{"compound": "CsRb2KF4", "space_group": "Imm2", "method": "PBEsol", "lowest optical phonon at the zone centre (negative if imaginary) [cm⁻¹]": -53.18, "mean electronic relative permittivity": 2.180, "long-wavelength refractive index (mean over directions)": 1.476}
{"compound": "Ba2Cd2As2O", "space_group": "I4/mmm", "system": "lattice parameters set to Ba2Mg2As2O values", "method": "r²SCAN", "lowest optical phonon at the zone centre (negative if imaginary) [cm⁻¹]": 47.97}
{"compound": "Nb2FePtSn2", "space_group": "I-42d", "system": "-3% biaxial strain parallel to (100)", "method": "PBEsol", "lowest optical phonon at the zone centre (negative if imaginary) [cm⁻¹]": 99.93}
{"compound": "Ba2IrZnN", "space_group": "P4/mmm", "system": "+2% uniaxial deformation along [110]", "method": "HISS", "lowest optical phonon at the zone centre (negative if imaginary) [cm⁻¹]": 27.78}